Calculated properties

## polar orthorhombic (Pca21) HfO2 with Gd on 6.25% of the cation sites and compensating vacancies on 1.56% of the O sites, (001) film at -1% biaxial strain, one quasi-random Hf30Gd2O63 cell, uniform polarization reversal with oxygen crossing the cation planes, through Pbcm
r²SCAN+rVV10 results
remark: this method missed its lab check; real films switch at far lower fields
Ec,int from the path's maximum slope, forward direction: 19.0 MV/cm
backward intrinsic coercive field (maximum-slope estimate from the switching path): 18.3 MV/cm

## polar orthorhombic (Pca21) Hf0.5Zr0.5O2 with uncompensated vacancies on 1.56% of the O sites, (001) film at 0% biaxial strain, one quasi-random Hf16Zr16O63 cell, uniform polarization reversal through the tetragonal structure
r²SCAN+rVV10 results
remark: this method missed its lab check; real films switch at far lower fields
Ec,int from the path's maximum slope, forward direction: 14.4 MV/cm
backward intrinsic coercive field (maximum-slope estimate from the switching path): 14.0 MV/cm